Calculated properties

With r²SCAN, we obtain for interstitial C (C_{i}) in V2N (divanadium nitride) in P-31m, trigonal (another low-lying site, C displaces N and occupies its site, adjacent to 6 V (host N off the lattice sites), 0.02 Å from the nearest ideal N site) (remark: not checked against measurements; the lowest interstitial has a host atom off its site, which may take a high barrier to reach) a relative energy (above r2SCAN's most stable site, which has C next to 6 V and 1 N, host N displaced off the lattice sites; without zero-point energy) of 0.14 eV.
Calculations on the reaction Ga(HCOO)2* + F* + HCOOH(g) → Ga(HCOO)3* + HF(g) at a top Ga atom (originally bonded to 5 F) on GaF3 (amorphous) (periodic surface cell, 1.39 nm² in area) with RPBE//r2SCAN+rVV10 (remark: not checked against measurements; one site of one small amorphous model) yield a reaction energy of the ligand's uptake of 0.58 eV.
With LAK on r2SCAN geometries, we obtain for an O atom (bonded to 1 In and 2 Ga; 3.74 Å from the defect) at an O vacancy (charge +2; the missing O was bonded to 1 In and 2 Ga; nearest metals Ga at 2.1 Å, In at 2.3 Å, Ga at 3.1 Å, Ga at 3.5 Å and In at 3.6 Å) in amorphous In-Ga oxide (In:Ga = 1:5) (remark: such values missed their lab check; a learned potential made the glass) a quadrupole coupling C_Q of ¹⁷O of 3.71 MHz.
With PBEsol ΔSCF on r2SCAN+rVV10 geometries, we obtain for a Hf atom (bonded to 4 N) of intact adsorbed Hf(NEtMe)4 on bare W(110) slab (coverage = 0.67/nm2) (remark: not checked against measurements; less sure for a transition metal in a compound) a core-level Hf 4f7/2 binding-energy shift (relative to Hf bonded to 4 N in gaseous Hf(NEtMe)4, after adding the adsorbate-free surface's work function) of 0.02 eV.
With rev-vdW-DF2//r2SCAN+rVV10, we obtain for the reaction AlMe3 → AlMe2* + Me* (dissociative adsorption) on adsorbate-free anatase TiO2(101) (simulation box cross-sectional area: 1.16 nm2) (remark: not checked against measurements) an adsorption energy before reaction (negative if bound) of -1.42 eV, a reaction energy (from the separated reactants to the product) of -1.57 eV and a reaction energy (from the separated reactants to the product, at the best site found) of -1.64 eV.
Calculations on the reaction Hf-O + HCl → Hf-Cl + H-O of one molecule with one Hf-O bond in Hf2Si2O5N2 in the amorphous state (at a single Hf–O bond (length 1.96 Å) picked for a low-lying product, the Hf attacked having 6 O bonded and the O leaving having 2 Hf, angled 147° to the bond, product structure) with r2SCAN+rVV10 (remark: a learned potential made the glass; other bonds change too; the molecule splits at another bond first; the attacked bond doesn't fully break) yield a Bader charge of the attacked Hf of 2.64 e, a Bader charge of the leaving O of -1.32 e, a Bader charge of the molecule's Cl of -0.67 e and a Bader charge of the transferred H of 0.65 e.
With HSE, we obtain for the complex formed by Ti substituting for Hf and Ga substituting for Hf (Ti_{Hf}–Ga_{Hf}) in ordered Hf0.5Zr0.5O2 in Pc, monoclinic (ordered phase of the alloy, minimum-energy defect configuration at each q) (remark: the pair may not be bound; the supercell may bias an open shell's anisotropy; its two charges lie on unlike sites or axes; not checked against measurements) a transition level above the valence band top at a hydrostatic volume change of -1.5% (-1/-2) of 4.036 eV, a transition level above the valence band top at a hydrostatic volume change of +1.5% (-1/-2) of 3.937 eV, a transition level above the valence band top at -2% biaxial strain in the (001) plane (-1/-2) of 4.041 eV, a transition level above the valence band top at +2% biaxial strain in the (001) plane (-1/-2) of 4.004 eV, a transition level above the valence band top at -1% strain under uniaxial stress along [100] (-1/-2) of 3.942 eV and a transition level above the valence band top at +1% strain under uniaxial stress along [100] (-1/-2) of 4.018 eV.
With rev-vdW-DF2, we obtain for the band of the Si-O stretch of OH bonded to Si (one mode per cell) at the reacting site after the step O-H* + InMe3 → O-InMe2* + CH4 on hydroxylated α-cristobalite SiO2(101) (single silanols, 4.9 OH/nm²) (computational cell 1.6 nm² in area) (remark: such values missed their lab check in r2SCAN+rVV10; the product may have lower forms) a harmonic wavenumber of 894 cm-1.
Calculations on C substituting for S (C_{S}) in 2H-tungsten disulphide in P6_3/mmc, hexagonal (N↑ − N↓ equivalent to 0 μB at q = 0 and 1 μB at q = -1) with r²SCAN yield a mass-weighted displacement ΔQ between the charge states (0/-1) of 0.73 amu^½ Å and a largest displacement of an atom between the charge states (0/-1) of 0.09 Å.
Calculations on polar o-Hf0.5Zr0.5O2 co-doped on the cation sublattice with Ge (3.12%) and Ce (3.12%) (zero stress, single Hf15Zr15GeCeO64 SQS, homogeneous polarization switching via the tetragonal phase) with GGA-PBEsol (remark: the same calculation in r2SCAN+rVV10 missed its lab check; real films switch at far lower fields) yield an intrinsic coercive field from the path's steepest slope (forward) of 11.5 MV/cm and an intrinsic coercive field from the path's steepest slope (backward) of 9.6 MV/cm.
With r2SCAN (VASP), we obtain for the Na interstitial at the (4,4) quadruple Shockley stacking fault on the (0001) plane of SiC (silicon carbide) in P6_3mc, hexagonal (4H polytype, Zhdanov stacking sequence running towards the silicon face, in the +1 charge state) a Bader charge of Na (on the lowest site near the fault's middle) of 0.7 e and a shortest Na-C distance (on the lowest site near the fault's middle) of 2.087 Å.
Calculations on a C atom (in C10H9Ru; bonded to 2 C and Ru, and to Pt of the surface) of the adsorbed product of the step RuCp2 → C10H9Ru* + H* (RuCp2 dissociates at a C-H bond of a ring) on Pt(111) slab with a p(2×2) array of O adatoms in threefold fcc positions (¼ monolayer) (coverage = 0.94/nm2) with r2SCAN ΔSCF on r2SCAN+rVV10 geometries (remark: its lab check passed, but had no case like this; the program warned about the relaxation's electronic state; the product may have lower forms) yield a core-level C 1s binding energy (from the Fermi level, calibrated to one measured line) of 284.29 eV.
With r2SCAN+rVV10 on r2SCAN geometries, we obtain for cleavage fracture on (01-12) planes in WC (tungsten carbide) in P-6m2, hexagonal (WC-type, stepped cleavage, 5.79 × 5.82 Å surface cell) (remark: not checked against measurements; r2SCAN probably overstates the clean faces' magnetism) a relaxed work of separation (both faces together, for the lowest structure found in r2SCAN) of 8.87 J/m².
Calculations on an O atom (bonded to 2 Ga and 1 Zn; 2.78 Å from the defect) at an O vacancy with one H 2.2 Å away (charge -1; as H on metal; the missing O was bonded to 2 Ga and 1 Zn; the metals nearest to the vacant site are Ga at 1.4 Å, Ga at 1.6 Å, Zn at 2.4 Å, Ga at 2.7 Å and Zn at 3.1 Å) in amorphous gallium-zinc oxide (5:1 Ga:Zn) with HSE06 on r2SCAN geometries (remark: such values missed their lab check; a learned potential made the glass; metals trap two of the electrons) yield a quadrupole coupling C_Q of ¹⁷O of 6.05 MHz.
With DD-r2SCAN, we obtain for Au substituting for In (Au_{In}) in bixbyite indium sesquioxide (In site with 6 O ligands, mean bond length 2.19 Å, net spin moment 1 μB when the charge is +1 and 0 μB when it is 0, metastable geometry at charge +1) (remark: one charge is never the lowest (negative U); such values missed their lab check) a vertical emission energy if radiative (electron capture at charge +1) of 0.92 eV and a vertical photoionization energy (electron release from charge 0) of 2.93 eV.
Calculations on GdScO3 perovskite (biaxially strained (110) film, ε = -2%, Pnma structure, pseudocubic axes apc ≤ bpc) with GGA-PBEsol (remark: the same calculation in r2SCAN+rVV10 missed its lab check; r2SCAN+rVV10 missed a lab check of how strain shifts anatase's soft mode) yield a soft-mode frequency along a of 166 cm-1, a soft-mode frequency along b of 166 cm-1, a soft-mode frequency along c of 125 cm-1, a soft-mode share of the ionic permittivity along a of 0.28, a soft-mode share of the ionic permittivity along b of 0.28 and a soft-mode share of the ionic permittivity along c of 0.65.
Calculations on transport of a substitutional In atom with an accompanying vacancy on the Ni sublattice along the Σ3 (112)[1-10] symmetric tilt grain boundary of CsCl-prototype NiAl with RPBE (remark: not checked against measurements) yield a segregation energy from the same defect in bulk NiAl (negative if bound) of -1.08 eV.
With CCSD(T)//ωB97X-D3(BJ), we obtain for the gas-phase dissociative electron attachment e⁻ + GeMe3(NHMe) → GeMe3 + NHMe⁻ (remark: not checked against measurements) a thermochemical threshold energy at 0 K of 3.15 eV.
With HSE06 on r2SCAN geometries, we obtain for an Co atom dissolved interstitially in amorphous Zn2SiO4 (charge state +3, EF at midgap, averaged over the lowest-energy site of each cell) (remark: not checked against measurements; a learned potential made the glass) a solution energy (against a free Co atom) of -3.72 eV.
With r2SCAN+rVV10, we obtain for polar o-Hf0.5Zr0.5O2 co-doped on the cation sublattice with Ge (3.12%) and Ti (3.12%) (mechanically free, single SQS configuration Hf15Zr15GeTiO64, uniform polarization flip, spacer layers turn polar and polar layers turn into spacers) (remark: not checked against measurements; another path to the same state is lower) a switching barrier of 62.2 meV per formula unit.
Calculations on polar orthorhombic (Pca21) ZrO2 with N on 3.12% of the anion sites and Cl on 3.12% of the anion sites (stress-free, Zr32O60N2Cl2 cell, single domain, axis 1 the long one and 3 along the polarization as counted from fluorite) with HSE (remark: not checked against measurements) yield a piezoelectric constant e33 of -1.42 C/m², a piezoelectric constant e31 of -2.21 C/m², a piezoelectric constant e32 of -1.94 C/m², a piezoelectric constant e15 of -0.40 C/m² and a piezoelectric constant e24 of 0.54 C/m².
With r2SCAN+rVV10, we obtain for the etch step CHF3(g) → CHF2 (on 1 Ni) + F (on 3 Ni) (CHF3 breaking its C-F bond) on bare Ni(111) (0.83 nm² cell) (remark: not checked against measurements) an adsorption energy before reaction (negative if bound) of -0.25 eV and a reaction energy (from the separated reactants to the product) of -0.58 eV.
Calculations on Au substituting for Hf (Au_{Hf}) in monoclinic hafnium dioxide in P2_1/c, monoclinic (charge state -3, Au relaxed off-center, resembling an interstitial–vacancy pair) with PBEsol (partly with r2SCAN force constants) + T-matrix (remark: not checked against measurements; the defect's scattering is probably a little low; a charged defect's resonance can depend on the cell's size; the host's anharmonic force constants fit less well than usual) yield a lowest resonant phonon-scattering frequency (sharp or broad, from the scattering phase shifts) of 1.5 THz.
Calculations on the aqueous cleavage of the Si-Si bond of Si(OH)3-Si(OH)3 (a cluster model of silicon) by HF2⁻ (3 further explicit waters, etchant at 1 mol/L, associative path) with PBE0-D3(BJ)/SMD//B3LYP-D4 (remark: this method missed its lab check) yield a Gibbs energy of the reactant complex relative to the separated reactants (25 °C) of -0.1 kJ/mol, a Gibbs energy of the first transition state relative to the separated reactants (Si-F forms, 25 °C) of 30.9 kJ/mol, a Gibbs energy of the first intermediate relative to the separated reactants (adduct, 25 °C) of 17.5 kJ/mol, a Gibbs energy of the second transition state relative to the separated reactants (Si-Si breaks, 25 °C) of 73.6 kJ/mol, a Gibbs energy of the second intermediate relative to the separated reactants (with the bond broken and a new group on the center, 25 °C) of 36.7 kJ/mol and a Gibbs energy of the third transition state relative to the separated reactants (H transfer, 25 °C) of 38.9 kJ/mol.
With rev-vdW-DF2, we obtain for a bilayer of α-In2Se3-type In2Te3 (fourfold side down) on α-In2Se3-type In2Te3 (fourfold side up) midway between AcBbA BaAcB and AcBbA CbBaC stacking (sites lettered from the bottom, anions in capitals) (remark: not checked against measurements; sensitive to the choice of valence shells) an energy relative to AcBbA BaAcB stacking of 18.98 meV per unit cell and an interlayer spacing between the facing atomic planes of 3.397 Å.
With harmonic transition-state theory on rev-vdW-DF2, we obtain for HCOOH* → COOH* + H* on Ru(0001) with 3.1 Me-amd per nm² (1.59 nm² cell, Me-amd: N,N'-dimethylacetamidinate) (remark: this method missed its lab check on clean surfaces' barriers; any barrier to entering the layer is left out) a log10 of the reaction probability per collision from the gas (300 °C, if the layer doesn't block it) of -3.1.
Calculations on the etch step *CoF + *F → CoF2(g) (the Co is an adatom, and takes F from the terrace) on F-covered Co(0001) (1.2 F atoms per nm² on the terrace) (periodic surface cell, 0.84 nm² in area) with rev-vdW-DF2//r2SCAN+rVV10 (remark: not checked against measurements; the initial surface has a lower form) yield a reaction energy (to the adsorbed product in its lowest form found) of -0.11 eV.
With HSE, we obtain for Ru substituting for Ba (Ru_{Ba}) in rhombohedral barium titanium oxide (remark: less sure for a partly filled d or f shell; the host's gap is unsure) a transition level above valence band (+4/+2) of 1.63 eV, a transition level below conduction band (+4/+2) of 2.53 eV, a transition level above valence band (+2/+1) of 1.92 eV, a transition level below conduction band (+2/+1) of 2.24 eV, a transition level above valence band (+1/0) of 2.67 eV and a transition level below conduction band (+1/0) of 1.49 eV.
Calculations on the reaction SiH3N(CH3)2* → SiH2N(CH3)2* + H* on Si-terminated TaSi2(10-12) precovered with 6.5 I per nm² (1.53 nm² cell) with r2SCAN+rVV10//rev-vdW-DF2 (remark: the same calculation in rev-vdW-DF2 missed its lab check on clean surfaces' barriers; the surface itself rearranges; an adsorbed state may be short-lived; it may split as it lands; the search may have missed a lower arrangement of the layer) yield an activation barrier from the adsorbed reactant of 1.94 eV.
Calculations on the reaction Ge2H6(g) → Ge2H5* + H* (dissociative adsorption) at facing atoms of two dimer rows (bare Si and bare Si) on clean silicon (001) surface with the 2×1 reconstruction (simulation box cross-sectional area: 2.36 nm2) with r2SCAN+rVV10 (remark: a state with two lone dangling bonds may have a lower, spin-polarized form) yield a change in the cell's outward dipole (with the products adsorbed, from the surface before the step) of 0.49 e Å.
Calculations on an O vacancy with added Cl near the HfSiO4/Si(001) interface (depth 0.4 Å into a-HfSiO4 above interface 1, the upper Si(001) face) with r²SCAN (remark: one site in one model; not checked against measurements) yield a passivation reaction energy (negative if exothermic) exchanging atoms with Cl2 molecules (Fermi level at mid-gap of Si) of -1.35 eV and a passivation reaction energy (negative if exothermic) from HCl, releasing 1/2 H2 (Fermi level at mid-gap of Si) of -0.38 eV.
With DD-PBE0, we obtain for interstitial H in amorphous In-Ge-O with an In/Ge atomic ratio of 5/1 (remark: a learned potential made the glass; not checked against measurements) a standard deviation over sites of the lowest single-hop barrier (charge +1, the proton moves to another O) of 0.31 eV.